{"compound": "BaSrPdPtH₈", "space_group": "Cm", "method": "RPA@r²SCAN", "energy of mixing ΔE_mix (reference states: Ba₂PdPtH₈ and Sr₂PdPtH₈, both in space group C2/m) [meV atom⁻¹]": 2.042}